crystal & space group & case & experimental value & functional & remark & result \\
\hline
HfCoAl$_5$ & No. 123 & - & - & DFT (LDA) & - & density of electronic states g(E) within roughly 0.2 eV on either side of the Fermi level 0.339 states/eV per atom \\
Mn$_4$AlC$_2$As & No. 187 & spin-polarized, FM & - & DFT (PBEsol) & - & density of electronic states g(E) within roughly 0.2 eV on either side of the Fermi level 0.567 states/eV per atom; spin polarization near the Fermi level -28.49 %; maximum atom-resolved spin moment 1.655 Bohr magnetons \\
MnGa$_2$Al$_6$ & No. 189 & uniaxial strain ε = -2% along [0001] & - & hybrid DFT (HSE06) & - & density of electronic states g(E) within roughly 0.2 eV on either side of the Fermi level 0.200 states/eV per atom; strain energy per atom 2.920 meV per atom; uniaxial stress σ (positive in tension) -2.896 GPa \\
Ge$_3$Si$_4$C$_3$ & No. 8 & - & - & MN15-L & doubtful: the k-mesh, or the interpolation on it, may be too coarse & density of electronic states g(E) within roughly 0.2 eV on either side of the Fermi level 0.085 states/eV per atom \\
Hf$_2$TaS$_2$Se$_4$ & No. 156 & [0001] axis strained by +1.6%, remaining dimensions unchanged & - & rev-vdW-DF2 & - & density of electronic states g(E) within roughly 0.2 eV on either side of the Fermi level 0.321 states/eV per atom; strain energy per atom 0.600 meV per atom; uniaxial stress σ (positive in tension) 0.620 GPa \\
Fe & Fm-3m & - & Fe (Im-3m): Young's modulus = 207 GPa (ingot iron); Fe (α, Im-3m): shear modulus = 82 GPa (293 K) & DFT (PBEsol) & - & density of electronic states g(E) within roughly 0.2 eV on either side of the Fermi level 1.633 states/eV per atom; Fermi-surface average of v$_F$ 3.770 10⁵ m/s; spin polarization near the Fermi level -8.82 %; modulus of rigidity (Hill average) 188.6 GPa; polycrystalline Young's modulus (Hill) 467.1 GPa; elastic modulus C$_{11}$ 451.8 GPa \\
V3PtB4 & Pmmm & +3% biaxial strain in the (001) plane & - & DFT (PBEsol) & - & density of electronic states g(E) within roughly 0.2 eV on either side of the Fermi level 0.751 states/eV per atom; strain energy per atom 20.80 meV per atom; average in-plane normal stress (+ tensile, − compressive) 12.27 GPa \\
LaMn2GeSi & I4mm & +1% biaxial strain in the (001) plane & - & DFT (PBEsol) & - & density of electronic states g(E) within roughly 0.2 eV on either side of the Fermi level 0.636 states/eV per atom; spin polarization near the Fermi level -15.97 %; maximum atom-resolved spin moment 1.907 Bohr magnetons; magnetocrystalline anisotropy energy (positive for an easy axis) 0.387 meV per atom; K$_{MCA}$ (> 0 for an easy axis) 3.627 MJ/m³; orbital moment of the most magnetic element 0.028 Bohr magnetons \\
Hf$_3$Zr$_3$PtSb$_2$ & No. 189 & - & - & DFT (LDA) & - & density of electronic states g(E) within roughly 0.2 eV on either side of the Fermi level 0.646 states/eV per atom \\
W$_2$TiS$_2$Se$_4$ & No. 156 & - & - & r2SCAN+D3(BJ) & - & density of electronic states g(E) within roughly 0.2 eV on either side of the Fermi level 0.269 states/eV per atom \\
TaCuAgAl & F-43m & - & - & DFT (LDA) & doubtful & density of electronic states g(E) within roughly 0.2 eV on either side of the Fermi level 0.692 states/eV per atom; Fermi-surface average of v$_F$ 3.389 10⁵ m/s \\
Nb$_2$Ru$_3$IrCo$_2$ & No. 25 & P = 15 GPa & - & SCAN & - & density of electronic states g(E) within roughly 0.2 eV on either side of the Fermi level 0.827 states/eV per atom \\
Pt$_4$NiAl$_2$Ru$_3$ & No. 38 & in the Pt$_4$NiAl$_2$Co$_3$ lattice & - & DFT (PBEsol) & - & density of electronic states g(E) within roughly 0.2 eV on either side of the Fermi level 0.981 states/eV per atom \\
Sc$_2$Ti$_6$N & No. 225 & - & - & DFT (PBEsol) & - & density of electronic states g(E) within roughly 0.2 eV on either side of the Fermi level 1.264 states/eV per atom \\
Fe$_2$ZnSi & No. 123 & [001] axis strained by +4.5%, remaining dimensions unchanged & - & TM & - & density of electronic states g(E) within roughly 0.2 eV on either side of the Fermi level 0.957 states/eV per atom; Fermi-surface average of v$_F$ 2.642 10⁵ m/s; spin polarization near the Fermi level -67.87 %; maximum atom-resolved spin moment 0.766 Bohr magnetons; strain energy per atom 17.60 meV per atom; uniaxial stress σ (positive in tension) 10.86 GPa \\
NbAu & P4/mmm & +2% biaxial strain in the (001) plane & - & optB88-vdW & - & density of electronic states g(E) within roughly 0.2 eV on either side of the Fermi level 0.802 states/eV per atom; Fermi-surface average of v$_F$ 5.282 10⁵ m/s; strain energy per atom 5.381 meV per atom; average in-plane normal stress (+ tensile, − compressive) 3.004 GPa \\